Simulation summary

Calculations on the band of the Si-O stretch of OH bonded to Si (mixed with the motion of the slab's own bonds; bend of OH bonded to Si; the higher in wavenumber of 2 such; 4 modes per cell) at the reacting site after the step Zn-O-H* + HfCl4 → Zn-O-HfCl3* + HCl (earlier: ZnMe2 binds at O-H and loses Me as CH4, then H2O replaces the grafted group's Me with OH, releasing CH4) on α-cristobalite SiO2(101) slab bearing 4.9 single silanols (≡Si-OH) per square nanometer of surface (1.6 nm² cell) with r2SCAN+rVV10 (remark: such values missed their lab check in r2SCAN+rVV10; the product may have lower forms) yield a harmonic vibrational frequency (intensity-weighted average) of 942 cm⁻¹ and a harmonic wavenumber with deuterium substituted for hydrogen of 932 cm⁻¹.
Calculations on the reaction O-H* + SiH2(NEt2)2 → O-SiH2(NEt2)* + HNEt2 (first ligand exchange) on hydroxylated monoclinic HfO2(001) surface bearing 7.6 bridging OH per nm² (1.06 nm² cell) with HSE06-D3(BJ)//r2SCAN+rVV10 (remark: r2SCAN+rVV10 missed its lab check on barriers) yield an overall kinetic barrier (largest E_later − E_earlier over all pairs of states, counting desorption) of 0.75 eV.